When Ni2Ge (dinickel germanide) (space group No. 194) ((11-20) in-plane biaxial strain of +1%) is calculated with PBEsol, the calculated bandgap energy is 0.00 eV.
We ran HSE06 on ScGa4AlAs6 (space group P3m1) and found that its calculated bandgap energy is 1.45 eV.
We ran HSE06 on CaZrO3 (space group R3c) and found that its calculated bandgap energy is 6.05 eV.
We ran PBEsol on Cu2Zn3O5 (space group No. 160) and found that its calculated bandgap energy is 0.00 eV.
We ran PBEsol on YNbGa (space group No. 129) (at the lattice parameters of YNbSi) and found that its calculated bandgap energy is 0.00 eV.
We ran PBEsol on Ca4SeTe3 (space group No. 65) and found that its calculated bandgap energy is 1.35 eV.
We ran r2SCAN on Hf2Ru6B (space group Fm-3m) and found that its calculated bandgap energy is 0.00 eV.
We ran PBEsol+DMFT on B2 TiCo (space group Pm-3m) (+6.75% shear strain between [001] and [110]) and found that its calculated bandgap energy is 0.00 eV. When unstrained TiCo (Pm-3m) is measured, the band gap is 0 eV (a metal, no gap).
We ran optB88-vdW on Sn2PtSSe5 (space group P3m1) and found that its calculated bandgap energy is 0.00 eV.
We ran PBEsol on WAs2 (tungsten diarsenide) (space group No. 12) ((001) plane strained biaxially by +1%, remaining dimensions unchanged) and found that its calculated bandgap energy is 0.00 eV.
When Rb2TeO3 (space group P321) (-0.75% biaxial strain in the (0001) plane) is calculated with HSE06, the calculated bandgap energy is 4.79 eV.
When In4AlPAs4 (space group No. 44) (uniaxial [100] strain of +1%) is calculated with r2SCAN+D4, the calculated bandgap energy is 0.69 eV.
When Ti4AlN2S (space group No. 187) is calculated with HSE06, the calculated bandgap energy is 0.00 eV.
We ran LDA on CdO (space group I4/m) (+2.4% uniaxial strain along [100]) and found that its calculated bandgap energy is 0.16 eV. In the lab, unstrained CdO (phase not stated) shows an optical gap of 2.1 eV (table mostly from optical gaps).
We ran HSE06 on ZnCd3Hg2Se4Te2 (space group No. 8) and found that its calculated bandgap energy is 0.36 eV.
We ran optB88-vdW on Ba2PCl (space group No. 166) and found that its calculated bandgap energy is 1.41 eV.
We ran r2SCAN+SOC on Y4PAsBiSb (space group P2/m) and found that its calculated bandgap energy is 0.00 eV.
We ran WC on GeSi3 (space group No. 160) and found that its calculated bandgap energy is 0.43 eV.
We ran r2SCAN on Fr2Mn2BrCl5 (space group No. 38) (uniaxial [100] strain of +2.4%) (remark: not the ground state) and found that its calculated bandgap energy is 2.60 eV.
When ScInN2 (space group No. 166) is calculated with HSE06, the calculated bandgap energy is 2.17 eV.
When Ni3SnN (space group No. 221) ((111) plane strained biaxially by +3%, remaining dimensions unchanged) is calculated with HISS, the calculated bandgap energy is 0.00 eV.
When K2CuF2Br2 (space group No. 12) is calculated with PBEsol+U, the calculated bandgap energy is 0.99 eV.
When Pt5Ag3 (space group No. 166) (at the lattice parameters of Pt5Pd3) is calculated with r2SCAN, the calculated bandgap energy is 0.00 eV.
We ran HSE06 on Mg2MnHf3Ir6 (space group No. 71) and found that its calculated bandgap energy is 0.00 eV.